When AlInMgY (Pmmm, No. 47) is calculated with r2SCAN, the d_NN(Mg–In) is 3.14 Å and the d_NN(Y–Al) is 3.14 Å.

We ran r2SCAN on osmium sesquisilicide (Pbcn, No. 60) and found that its d_NN(Os–Si) is 2.34 Å.

We ran r2SCAN on GaCu4Mn (Cmmm, No. 65) and found that its closest Cu–Cu contact distance is 2.50 Å, its d_NN(Cu–Ga) is 2.54 Å and its d_NN(Mn–Cu) is 2.54 Å.

When ZnBaCs2F6 (Fm-3m, No. 225) is calculated with r2SCAN, the d_NN(Zn–F) is 2.05 Å, the d_NN(Ba–F) is 2.54 Å and the d_NN(Cs–F) is 3.25 Å.

When C12H21NO4 (P1, No. 1) is calculated with r²SCAN+rVV10, the d_NN(H–N) is 1.02 Å, the d_NN(C–H) is 1.09 Å, the d_NN(C–O) is 1.19 Å and the d_NN(C–N) is 1.35 Å.

When Zr2Hf3Ge3 (P6_3/mcm, No. 193) is calculated with r2SCAN, the d_NN(Hf–Ge) is 2.73 Å and the closest Zr–Zr contact distance is 2.78 Å.

When sodium perchlorate (Pnma, No. 62) is calculated with r2SCAN, the d_NN(Cl–O) is 1.44 Å and the d_NN(Na–O) is 2.44 Å.

We ran r²SCAN+U on Cr3YSr2O8 (P4/mmm, No. 123) and found that its d_NN(Cr–O) is 1.85 Å, its d_NN(Y–O) is 2.39 Å and its d_NN(Sr–O) is 2.61 Å.

When Ga2Au4Sc3 (C2/m, No. 12) is calculated with r2SCAN, the d_NN(Au–Ga) is 2.51 Å and the d_NN(Sc–Au) is 2.92 Å.

We ran r²SCAN+U on Ba3CeFe2O8 (P-3m1) and found that its d_NN(Fe–O) is 1.79 Å, its d_NN(Ce–O) is 2.23 Å and its d_NN(Ba–O) is 2.38 Å.

We ran r²SCAN+rVV10 on Pt2BaSe3 (P4_12_12, No. 92) and found that its d_NN(Pt–Se) is 2.39 Å and its d_NN(Ba–Se) is 3.39 Å.

When Ga2InBa2As4 (C2/m, No. 12) is calculated with r²SCAN+rVV10, the d_NN(Ga–As) is 2.44 Å, the d_NN(In–As) is 2.86 Å and the d_NN(Ba–As) is 3.34 Å.

When AlPd3Ca (Cm, No. 8) is calculated with r2SCAN, the d_NN(Pd–Al) is 2.43 Å and the d_NN(Ca–Pd) is 2.84 Å.

When Ga2TeSe2 (Cc, No. 9) is calculated with r²SCAN+rVV10, the d_NN(Ga–Se) is 2.34 Å and the d_NN(Ga–Te) is 2.62 Å.

When Zr10Si7 (P-31m, No. 162) is calculated with r2SCAN, the d_NN(Zr–Si) is 2.59 Å and the closest Zr–Zr contact distance is 2.83 Å.

We ran r2SCAN on Sn3Zr5O (P6_3/mcm, No. 193) and found that its d_NN(Zr–O) is 2.42 Å, its closest Zr–Zr contact distance is 2.88 Å and its d_NN(Zr–Sn) is 2.95 Å.